When an interstitial metal atom, Nb, in a-SiN:H with hydrogen concentration of 20 at.% (charge +4, Fermi level at mid-gap, mean over cells' lowest sites) is calculated with PBEsol on r2SCAN geometries (remark: not checked against measurements; the glass is a bond-switching model; the guest binds to a flaw of the glass in some cells), the solution energy (against bulk Nb) is 6.25 eV and the solution energy (against a free Nb atom) is -1.46 eV.
We ran HISS on a near-interface O vacancy with 2 N substituting for 2 adjacent O in model 2 of a-SiO2 on a-InGaZnO4 (0.5 Å into the amorphous InGaZnO4 from interface 2) (remark: one site in one model; a metastable level in HSE06; involves a charge at which two N have bonded as N2 or its anion; a nearby site is lower; a lower state of another sort isn't counted; the defect moves or rebonds away from this site; includes a wider rearrangement of the stack; an unsure charge correction; the same calculation in HSE06 missed its lab check) and found that its transition level above valence band of amorphous InGaZnO4 (+4/+3) is 1.85 eV.
We ran HSE06 on a Ti–F defect pair (Ti_Zr–F_i) in baddeleyite (O2Zr) (charge -2, spin 1/2, about C1 symmetry, nucleus: Zr with 7 O at 2.08 to 2.25 Å, 3.39 Å from the atom with the most spin) (remark: hardly checked against measurements for such a metal; the isotropic part is numerically unsure by about 3 MHz; the isotropic part lacks core polarization) and found that its principal ⁹¹Zr hyperfine value (smallest in size) is -3.52 MHz, its principal ⁹¹Zr hyperfine value (middle in size) is -4.24 MHz and its principal ⁹¹Zr hyperfine value (largest in size) is -4.47 MHz.
When O interstitial in amorphous In-Ga-O (In:Ga = 3:1) (at a site where it rests at charge 0 as a peroxide ion, with O bonded to In at 2.11 Å, In at 2.13 Å, and O bonded to In at 2.12 Å, Ga at 2.14 Å) is calculated with r²SCAN (remark: a learned potential made the glass; not checked against measurements, and a related check on crystals missed; the RPA puts such levels lower in energy; one site in one model; includes a lasting rearrangement of the glass), the transition level below conduction band (0/-2) is 0.71 eV.